CePd2Ga2 (space group #129) by DFT-r2SCAN -> plasma frequency 4.00 eV, root mean square (RMS) electron velocity on the Fermi surface 4.08 ×10⁵ m/s, product of electrical resistivity ρ and carrier mean free path λ 13.2 ×10⁻¹⁶ Ω m², plasma frequency along the direction where it is lowest 2.54 eV, ωp,max 4.56 eV, figure of merit ρλ along the optimal transport axis 10.0 ×10⁻¹⁶ Ω m²
C6H2NF5 (space group Cc) by DFT-r2SCAN -> r2SCAN Eg w/o SOC 2.92 eV
NH4Zn(HPO4)(H2PO4) (space group P21/c) by r²SCAN+rVV10 -> B/G 1.97, speed of sound (longitudinal) 4.55 km/s, shear-wave speed cs 2.50 km/s, Debye sound velocity vD 2.79 km/s, Debye temperature (ΘD) 391 K, glass limit of κ_lat 1.2 W/m·K
LiBaIrF6 (space group #149) by DFT-r2SCAN -> hole effective mass along [001] 33 mₑ